Simulation summary

Calculations on tetragonal Y2NBi [P4/nmm, #129] (under biaxial strain of -1% in the (110) plane) with AM05 yield a mean atomic volume of 22 Å³ per atom.
Calculations on rhombohedral Ga2Y3N5 [R3m, #160] with r²SCAN (remark: without LO-TO splitting) yield a highest-frequency Γ mode without LO–TO splitting of 703 cm-1.
Calculations on Rh3Cu2In [P4/mmm] (on the lattice of Rh3Zn2In) with r²SCAN+D3(BJ) yield a total magnetic moment per atom of 0.3 μ_B/atom.
Calculations on trigonal ordered Sr2BO3Br0.5Cl0.5 [P3m1, #156] with GGA-PBEsol yield a formation enthalpy of -2.8 eV per atom.
Calculations on orthorhombic Sr5CaGeO8 [Immm, #71] with r²SCAN yield a formation enthalpy of -2.8 eV per atom.
Calculations on Cs2SiCl5Br [I4mm] (on the lattice of Cs2GeCl5Br) with HSE yield a theoretical min. direct gap of 4.156 eV.
With GGA-PBEsol, we obtain for Hf2PdAg3 [P4mm] a lowest Γ-point phonon frequency excluding acoustic modes (imaginary reported as negative) of 80.03 cm-1, an ab-plane electron-phonon resistivity at 300 K of 28.26 uOhm cm, a phonon-limited resistivity along the c axis at 300 K of 82.66 uOhm cm, an electron-phonon interaction constant lambda of 0.343 and a conduction-electron mean free path at 300 K of 7.209 nm.
Calculations on Heusler ZrAu2In [Fm-3m] with vdW-DF2 yield a theoretical E_g of 0.0 eV.
Calculations on triclinic MgZnCdSe2Te [P1, #1] with PET-OMAD-S (machine-learned potential) yield a mean atomic volume of 27 Å³ per atom.
Calculations on InB3P4 [Cm] with OFR2 yield a near-Fermi-level density of states (DOS, window half-width ≈ 0.2 eV) of 0.043 states/eV per atom.
Calculations on HfTi2SiC4 [P3m1] with GGA-PBEsol yield a hole conductivity effective mass (directional harmonic mean) of 1.090 m_e, a shear modulus (VRH average) of 55.64 GPa, a Hill-averaged Young's modulus of 150.7 GPa, a C11 of 273.2 GPa and a C12 of 134.9 GPa.
Calculations on orthorhombic Nb2PtAl3 [Cmmm, #65] (under biaxial strain of +1% in the (001) plane) with r²SCAN+rVV10 yield a near-Fermi-level density of states (DOS, window half-width ≈ 0.2 eV) of 0.371 states/eV per atom.